DFT results

ZrCoGe (space group P4/nmm), (001) surface, 6.4 Å film / DFT-PBEsol / mean distance to the nearest neighbour 2.516 Å / distance between the film's outermost nuclei 3.717 Å / shortest distance between two atoms 2.447 Å
ZrRhCuIn, (110) slab, about 9 Å thick, with Co for the outermost Cu / DFT-PBEsol / mean distance to the nearest neighbour 2.598 Å / height between the outermost atoms 7.151 Å / distance from a replaced site to the nearest atom of the rest of the film 2.439 Å
Ag4Cu, (0001) slab, about 11 Å thick ({111} on the underlying cubic axes), with Au for the outermost Ag / DFT-PBEsol / mean distance to the nearest neighbour 2.721 Å / height between the outermost atoms 8.988 Å / distance from a replaced site to the nearest atom of the rest of the film 2.902 Å
(100) MgCu5 surface (space group C2/m), 3.9 Å film / DFT-r2SCAN / mean distance to the nearest neighbour 2.481 Å / distance between the film's outermost nuclei 2.441 Å / shortest distance between two atoms 2.441 Å
(010) BeHg4Te5 surface (space group Cm), 4.5 Å film / DFT-HSE06 / mean distance to the nearest neighbour 2.601 Å / distance between the film's outermost nuclei 3.237 Å / shortest distance between two atoms 2.349 Å
CsCuBr3 (space group I4/mmm), (100) surface, 7.3 Å film / DFT-r2SCAN / mean distance to the nearest neighbour 2.614 Å / distance between the film's outermost nuclei 6.945 Å / shortest distance between two atoms 2.290 Å
(010) FrSeO2F surface (space group P2_1/m), 9.9 Å film / DFT-HSE06 / mean distance to the nearest neighbour 1.966 Å / distance between the film's outermost nuclei 8.915 Å / shortest distance between two atoms 1.620 Å
Nb2W2Mo (space group Fmm2), (010) surface, 4.5 Å film / DFT-r2SCAN / mean distance to the nearest neighbour 2.610 Å / distance between the film's outermost nuclei 2.404 Å / shortest distance between two atoms 2.491 Å
NiV2Se6 (space group C2/m), sheet, 2 layers / r²SCAN+D3(BJ) / mean distance to the nearest neighbour 2.388 Å / height between the outermost atoms 9.755 Å / mean spacing of the layers 6.117 Å
YGe (space group I41/amd), (001) surface, 21.3 Å film / DFT-r2SCAN / mean distance to the nearest neighbour 2.881 Å / distance between the film's outermost nuclei 18.98 Å / shortest distance between two atoms 2.754 Å
(101) CoNi4Cu surface (space group P4/mmm), 9.6 Å film / DFT-PBEsol / mean distance to the nearest neighbour 2.390 Å / distance between the film's outermost nuclei 8.515 Å / shortest distance between two atoms 2.324 Å
(001) CrCo surface (space group Pmma), 4.3 Å film / DFT-r2SCAN / mean distance to the nearest neighbour 2.346 Å / distance between the film's outermost nuclei 2.485 Å / shortest distance between two atoms 2.346 Å
(001) Y2GeSb surface (space group Cmcm), 6.1 Å film / DFT-r2SCAN / mean distance to the nearest neighbour 2.887 Å / distance between the film's outermost nuclei 4.579 Å / shortest distance between two atoms 2.591 Å
Ba2LaAg6, (10-10) slab, about 7 Å thick ({11-20} on the underlying hexagonal axes), with Cd for the outermost Ag / DFT-PBEsol / mean distance to the nearest neighbour 2.966 Å / height between the outermost atoms 4.894 Å / distance from a replaced site to the nearest atom of the rest of the film 2.815 Å
(010) La3Rh2In3 surface (space group C2/m), 7.2 Å film / DFT-r2SCAN / mean distance to the nearest neighbour 2.713 Å / distance between the film's outermost nuclei 5.113 Å / shortest distance between two atoms 2.447 Å
(100) PtAuCuIn surface (space group I-4m2), 4.0 Å film / DFT-r2SCAN / mean distance to the nearest neighbour 2.604 Å / distance between the film's outermost nuclei 2.907 Å / shortest distance between two atoms 2.532 Å
ordered Mg2Si0.25Sn0.75, (111) slab, about 12 Å thick, with Zn for the outermost Mg / DFT-PBEsol / mean distance to the nearest neighbour 2.749 Å / height between the outermost atoms 8.281 Å / distance from a replaced site to the nearest atom of the rest of the film 2.592 Å
ScBiSb2Se6 (space group Cm), atomically thin sheet, 2 layers / HSE06+D3 / mean distance to the nearest neighbour 2.714 Å / height between the outermost atoms 16.58 Å / mean spacing of the layers 9.802 Å
(001) IrRh8 surface (space group I4/mmm), 7.6 Å film / DFT-r2SCAN / mean distance to the nearest neighbour 2.623 Å / distance between the film's outermost nuclei 5.589 Å / shortest distance between two atoms 2.613 Å
Li2CdGe (space group Fm-3m), (110) surface, 4.5 Å film / DFT-r2SCAN / mean distance to the nearest neighbour 2.789 Å / distance between the film's outermost nuclei 3.015 Å / shortest distance between two atoms 2.785 Å
Au5Cu, (010) slab, about 8 Å thick ({11-20} on the underlying hexagonal axes), with Pd for the outermost Au / DFT-PBEsol / mean distance to the nearest neighbour 2.611 Å / height between the outermost atoms 6.974 Å / distance from a replaced site to the nearest atom of the rest of the film 2.512 Å
(100) RuB2 surface (space group Pmmn), 4.3 Å film / DFT-r2SCAN / mean distance to the nearest neighbour 1.861 Å / distance between the film's outermost nuclei 2.681 Å / shortest distance between two atoms 1.706 Å
(10-10) Ba2SrAu6 surface (space group P6/mmm), 7.1 Å film / DFT-r2SCAN / mean distance to the nearest neighbour 2.924 Å / distance between the film's outermost nuclei 4.633 Å / shortest distance between two atoms 2.696 Å
(11-20) ordered InTe0.4Se0.4S0.2 surface (space group R3m), 8.3 Å film / DFT-PBEsol / mean distance to the nearest neighbour 2.752 Å / distance between the film's outermost nuclei 7.081 Å / shortest distance between two atoms 2.542 Å